Q: What does r2SCAN+rVV10 give for AlInCuTe₄ [P1]?
A: The ΔHf is -0.3 eV atom⁻¹.

Task: estimate the r2SCAN result for WRuCu₂O₆ [P1̄].
Answer: ΔHf -1.4 eV atom⁻¹

Task: estimate the r2SCAN+U+rVV10 result for VCrF₈ [C2/m].
Answer: ΔHf -2.9 eV atom⁻¹

Task: estimate the r2SCAN result for Ga₂Ni₉Ta [P4/mmm].
Answer: ΔHf -0.3 eV atom⁻¹

Q: What does r2SCAN give for InZn₂N [P3]?
A: The ΔHf is 0.0 eV atom⁻¹.

Task: estimate the r2SCAN+rVV10 result for Fe2SiO3Se [I4/mmm].
Answer: ΔHf -1.7 eV atom⁻¹

Task: estimate the r2SCAN result for NbHfBa₂Te₆ [P2₁/c].
Answer: ΔHf -1.2 eV atom⁻¹

Q: What does r2SCAN give for NbInO₃ [C2/m]?
A: The ΔHf is -2.3 eV atom⁻¹.

Task: estimate the r2SCAN result for AlRuMnZr₃O [F4̄3m].
Answer: ΔHf -1.2 eV atom⁻¹

Task: estimate the r2SCAN result for Cd₂Mg₃O₅ [P2₁/m].
Answer: ΔHf -2.2 eV atom⁻¹

Task: estimate the r2SCAN+D4 result for V₃FeS₄Cl₄ [Cc].
Answer: ΔHf -1.3 eV atom⁻¹

Q: What does r2SCAN+rVV10 give for GaRuMn₃Sb₅ [P3m1]?
A: The ΔHf is -0.1 eV atom⁻¹.

Task: estimate the r2SCAN+rVV10 result for Ta₂ON₂ [Cmc2₁].
Answer: ΔHf -1.9 eV atom⁻¹

Q: What does r2SCAN give for ZnIn2SiN4 [Pna21]?
A: The ΔHf is -0.5 eV atom⁻¹.

Q: What does r2SCAN+rVV10 give for V3As2Se3 [P21/m]?
A: The ΔHf is -0.8 eV atom⁻¹.

Task: estimate the r2SCAN+rVV10 result for LaGeP2 [P4/mbm].
Answer: ΔHf -0.6 eV atom⁻¹